At the RPBE level, trigonal GaInBP$_{3}$ (P3m1, #156) (remark: doubtful: the gap is so narrow that the bands may be crossed or inverted) shows a theoretical minimum vertical band gap of 0.138 eV.

According to AM05, monoclinic ordered PtGe$_{0.5}$Si$_{0.5}$ (P2$_{1}$/m, #11) ((010) biaxial strain, ε = +3%) has an average DOS within approximately ±0.2 eV of the Fermi level of 0.277 states/eV per atom.

At the PBE level, tetragonal NbScO$_{4}$ (I$\bar{4}$m2, #119) (remark: doubtful) shows a CBM effective mass of 0.48 m₀.

At the revPBE level, HfTiTa2Si8 (Pm) (-3.6% biaxial strain in the (001) plane) shows a theoretical VBM–CBM gap of 0.00 eV.